Simulation summary

Substitutional germanium on the silicon site neighboring interstitial fluorine in alpha-quartz SiO₂ (in its lowest form at each charge) was studied in HSE (remark: the supercell may bias an open shell's anisotropy; not checked against measurements), where its change in defect formation energy at -1.5% volumetric strain under hydrostatic deformation, charge state 0 equals 47 meV, its change in defect formation energy at +1.5% volumetric strain under hydrostatic deformation, charge state 0 equals -44 meV, its ΔE_form (-2% biaxial strain, (001) plane, q = 0) equals 65 meV, its ΔE_form (+2% biaxial strain, (001) plane, q = 0) equals -51 meV, its ΔE_form (-1% strain, uniaxial stress ∥ [100], q = 0, most stable orientation) equals 14 meV and its ΔE_form (+1% strain, uniaxial stress ∥ [100], q = 0, most stable orientation) equals -23 meV.
Within transition-state theory on RPBE with r2SCAN+rVV10's prefactor, an isolated Pt adatom at the A-type step (square microfacet) of Ir(111) (remark: the same calculation in r2SCAN+rVV10 missed its lab check on barriers; the prefactor is assumed, and may be tenfold off) is found to have a per-path rate constant for interlayer exchange down the step at 25 °C of 0.081 s⁻¹, a per-path rate constant for interlayer exchange down the step at 100 °C of 38 s⁻¹, a per-path rate constant for interlayer exchange down the step at 250 °C of 43000 s⁻¹ and a per-path rate constant for interlayer exchange down the step at 400 °C of 2.1e+06 s⁻¹.
Within transition-state theory on PBEsol, an isolated Pt adatom at the A-type step (square microfacet) of Ru(0001) (remark: the same calculation in r2SCAN+rVV10 missed its lab check on barriers) is found to have a terrace hopping rate per path at 25 °C of 7.6e+06 s⁻¹, a terrace hopping rate per path at 100 °C of 9.4e+07 s⁻¹, a terrace hopping rate per path at 250 °C of 1.6e+09 s⁻¹ and a terrace hopping rate per path at 400 °C of 8e+09 s⁻¹.
A Zn atom (bonded to 4 O; 3.15 Å from the defect) at an O vacancy (charge 0; the missing O was bonded to 1 Ga and 2 Zn; nearest metals Ga at 1.5 Å, Zn at 1.7 Å, Zn at 2.2 Å, Zn at 3.1 Å and Zn at 3.2 Å) in amorphous In-Ga-Zn oxide (In:Ga:Zn = 1:1:4) was studied in HSE06 on r2SCAN geometries (remark: such values missed their lab check; a learned potential made the glass), where its nuclear quadrupole coupling constant C_Q of ⁶⁷Zn equals 44.8 MHz.
interstitial H near the interface of SiO2 on relaxed Si0.25Ge0.75(001) (8.6 Å into the Si0.25Ge0.75 from interface 1, bonded to 1 Ge + 1 Si at charge +1, bonded to 1 Si at charge -1) was studied in HSE (remark: one site in one model), where its net spin magnetic moment in charge state 0 equals 1 μ_B, its distance from the H atom to its nearest bonded neighbor, Si, in the 0 charge state equals 1.608 angstrom, its intrinsic atomic orbital (IAO) partial charge of H in charge state 0 equals -0.09 e and its largest local magnetic moment by Hirshfeld analysis, on Ge, charge state 0 equals 0.25 μ_B.
Within PBE0-D3(BJ)/SMD//B3LYP-D4, HF attack with H₃O⁺ on the Ge-Ge bond of Ge(GeH₃)₃-GeH₃ in aqueous solution (germanium cluster model) (3 further explicit waters, etchant at 1 mol/L, its parts already together, dissociative path) (remark: this method missed its lab check) is found to have a Gibbs energy change ΔG for forming the prereaction complex from the separated reactants at 25 °C of 26.9 kJ mol⁻¹, a Gibbs energy of the first transition state relative to the separated reactants (Ge-Ge breaks and 2 H transfers, 25 °C) of 169.4 kJ/mol, a Gibbs energy of the reaction intermediate referenced to the infinitely separated reactants (after bond scission, with no group in its place, 25 °C) of 129.3 kJ mol⁻¹, a relative free energy ΔG of transition state 2 (Ge–F bond making accompanied by 2 H transfers) at 25 °C with the separated reactants taken as zero of 131.8 kJ mol⁻¹ and a ΔG_PC relative to isolated reactants (T = 25 °C) of 53.6 kJ mol⁻¹.
the reaction Rh(acac)(cod)* → Rh(acac)* + cod* on Rh(111) precovered with 5.7 NH per nm² (1.57 nm² cell, acac: acetylacetonate, cod: 1,5-cyclooctadiene) was studied in rev-vdW-DF2 (remark: this method missed its lab check on clean surfaces' barriers; any barrier to entering the layer is left out; only an estimate, as no saddle converged), where its TS energy vs. gas-phase reactant equals 0.72 eV.
Within optB88-vdW//rev-vdW-DF2, CoH(PF₃)₄* dissociation to Co(PF₃)₄* and H* on the Co/Si-terminated CoSi(100) surface at a preadsorbed PF₃ coverage of 2.6 nm⁻² (1.56 nm² cell) (remark: the same calculation in rev-vdW-DF2 missed its lab check on clean surfaces' barriers) is found to have a forward activation barrier from the adsorbed reactant of 0.62 eV and a TS energy vs. gas-phase reactant of -0.50 eV.
Within r2SCAN + T-matrix and Boltzmann transport, interstitial nitrogen in zinc-blende GeSi (ordered model, charge +1, no free-carrier scattering, 1e20 defects/cm³) (remark: this method missed its lab check on dopants that give free carriers; rough, as its electronic state depends on the k-points; the real, disordered material conducts heat much less well) is found to have an average rate of phonon scattering by defects at 0.5 THz from bond-stiffness changes alone of 0.061 ns⁻¹, an average rate of phonon scattering by defects at 1 THz from bond-stiffness changes alone of 1.7 ns⁻¹, an average rate of phonon scattering by defects at 1.5 THz from bond-stiffness changes alone of 70 ns⁻¹, an average rate of phonon scattering by defects at 2 THz from bond-stiffness changes alone of 38 ns⁻¹, an average rate of phonon scattering by defects at 3 THz from bond-stiffness changes alone of 59 ns⁻¹ and an average rate of phonon scattering by defects at 4 THz from bond-stiffness changes alone of 61 ns⁻¹.
Within binary-encounter-Bethe (BEB) theory on G0W0 levels//ωB97X-D3(BJ), gaseous CuH(dmap) (name: (1-dimethylamino-2-propoxo)hydridocopper) (remark: not checked against measurements) is found to have a total ionisation cross section σ_ion for 10 eV electrons of 0.251 Å², a total ionisation cross section σ_ion for 12 eV electrons of 0.927 Å², a total ionisation cross section σ_ion for 15 eV electrons of 2.62 Å², a total ionisation cross section σ_ion for 20 eV electrons of 6.57 Å², a total ionisation cross section σ_ion for 30 eV electrons of 12.9 Å² and a total ionisation cross section σ_ion for 50 eV electrons of 18.9 Å².
one strontium atom on an unsupported 1T-phase HfSe₂ monolayer with one selenium vacancy on the upper side was studied in r2SCAN+rVV10 (remark: this method missed its lab check; may not be converged), where its energy at the top of the pass-through barrier, relative to the atom far from the sheet equals -0.05 eV, its ΔE_TS for passing through the sheet (ref. bulk Sr) equals 1.93 eV and its ΔE_TS for passing through the sheet (ref. adatom on pristine sheet) equals 3.40 eV.
Within DD-PBE0 on HSE06 geometries, substitutional lanthanum on the hafnium site neighboring substitutional tungsten on the hafnium site in baddeleyite-type HfO₂ (charge 0, spin 1/2, about C1 symmetry, nucleus: Hf with 7 O at 2.04 to 2.22 Å, 3.38 Å from the atom with the most spin) is found to have a ∫(ρ↑ − ρ↓) dV over the atom's Voronoi cell of 0.006 electrons.
Within harmonic transition-state theory on RPBE//rev-vdW-DF2, the reaction Cu(Me-amd)* → Cu(CH3NC(CH3)NCH2)* + H* on Al-terminated θ-CuAl2(001) precovered with 21.9 Cu per nm² (1.46 nm² cell, Me-amd: N,N'-dimethylacetamidinate) (remark: the layer has a lower arrangement that the search missed; the surface itself rearranges; counts from the reactant's rearranged layer; the top may be too high, as its layer is in a higher form than the reactant's; the layer is metastable; may be too fast, as any rise to the separated fragments isn't counted) is found to have a log10 of the fraction of gas-phase collisions with the surface that lead to reaction at 300 °C of 0.0.
One impact of a neutral 50 eV Ar atom on free-standing SLG (incident at 55° from the normal, on a line that passes 1.92 Å from C at the top and 1.27 Å from C at the top, slab at 0 K, at the moment of the greatest force on the projectile) was studied in PBEsol on r2SCAN geometries (remark: not checked against measurements; one trajectory, not a mean), where its potential energy V (zero for the slab at rest with the projectile far away) equals 10.10 eV.
Within HSE, substitutional technetium on the germanium site in rutile GeO₂ in P4₂/mnm, tetragonal (charge +2, spin 1/2, about D2h symmetry, nucleus: Ge with 6 O at 1.84 to 1.92 Å, 2.96 Å from the atom with the most spin, mean of 2 alike) (remark: the isotropic part lacks core polarization) is found to have an isotropic component of the germanium-73 hyperfine tensor of -31.9 MHz and a ⁷³Ge dipolar hyperfine constant T (A∥ = a_iso + 2T) of -1.29 MHz.
Randomly distributed Hf_Mo substitutional defects in Mo in Im-3m, cubic (12.0 per 100 lattice sites) was studied in GGA-PBEsol, where its Fermi-level DOS per atom equals 0.53 states/(eV atom).
Within HISS, substitutional gold on the titanium site in tetragonal SrTiO₃ (net spin 1 μB at charge -2 and 0 μB at charge -3) (remark: one charge is never the lowest (negative U); depends on the cell's size; may include a distortion of the host itself) is found to have a generalized coordinate change ΔQ, charge states -2/-3 of 15.29 amu^½ Å and a peak atomic displacement for the -2/-3 charge-state pair of 0.93 angstrom.
Within HISS, Al on Si's site next to C on Si's site in β-Si3N4 in P63/m (net spin 1 μB at charge 0 and 0 μB at charge -1, in a metastable form at charge -1) (remark: from an extrapolated curve; such barriers missed their lab check, and real ones can be far lower) is found to have a classical barrier for hole capture at charge state -1 (configuration-coordinate diagram) of 0.46 eV.
Within HSE, substitutional nitrogen on the oxygen site neighboring substitutional titanium on the zirconium site in monoclinic ZrO₂ (in its lowest form at each charge) (remark: the supercell may bias an open shell's anisotropy; not checked against measurements) is found to have a strain derivative of the defect formation energy, dE_f/dε, for biaxial tension in the (001) plane, q = +2, E_F at the VBM of 131 meV/% and a strain derivative of the defect formation energy under uniaxial tension along [100], charge state +2, Fermi level at the VBM of 56 meV/%.
Within r²SCAN, an O atom (bonded to 1 Ga and 2 Zn; 2.69 Å from the defect) at an O vacancy holding one H (charge -1; as H on metal; the missing O was bonded to 2 Ga and 1 Zn; nearest metals Ga at 1.5 Å, Ga at 1.7 Å, Zn at 2.1 Å, Zn at 3.2 Å and Zn at 3.4 Å) in a-In–Ga–Zn–O with cation ratio In:Ga:Zn = 1:1:2 (remark: such values missed their lab check; a learned potential made the glass; metals trap two of the electrons, and in HSE06 such forms are almost never as stable as charge +1) is found to have a C_Q(¹⁷O) of 3.68 MHz and an EFG asymmetry parameter η of 0.80.
Substitutional calcium on the molybdenum site in Mo₃Si (molybdenum silicide) in Pm-3n, cubic was studied in optB86b-vdW on r2SCAN geometries (remark: not checked against measurements), where its heat of solution of calcium (references: bulk Ca and bulk Mo) equals 2.51 eV.
An O atom (bonded to 4 In; 2.95 Å from the defect) at an O vacancy with one H 2.5 Å away (charge -1; as H on metal; the missing O was bonded to 2 In and 1 Ga; the metals nearest to the vacant site are In at 1.4 Å, Ga at 1.6 Å, In at 2.2 Å, In at 3.2 Å and In at 3.5 Å) in amorphous In-Ga-Zn oxide (In:Ga:Zn = 10:1:1) was studied in r²SCAN (remark: such values missed their lab check; a learned potential made the glass; metals trap two of the electrons, and in HSE06 such forms are almost never as stable as charge +1), where its C_Q(¹⁷O) equals -2.04 MHz and its EFG asymmetry parameter η equals 0.49.
Within PBEsol ΔSCF on r2SCAN+rVV10 geometries, an F atom (bonded to Si of the surface; one of 2 alike) of reacted SF6 (split into F4S (with no bond to the surface) and 2 × F (on Si)) on NH₂/H-terminated Si(100)-(2×1) (one of each per dimer, all NH₂ on the same side of the dimer row) (coverage 0.85 per nm²) (remark: its lab check passed, but had no case like this; other products may be lower) is found to have an E_B(F 1s) (adsorbate-free surface E_vac = 0, calibrated to one experimental line) of 689.81 eV.
Within transition-state theory on PBEsol with r2SCAN+rVV10's prefactor, an isolated Pt adatom at the A-type step (square microfacet) of Au(111) (remark: the same calculation in r2SCAN+rVV10 missed its lab check on barriers; only a scale, as the barrier is under 3 kT) is found to have a terrace hopping rate per path at 400 °C of 8.3e+10 s⁻¹.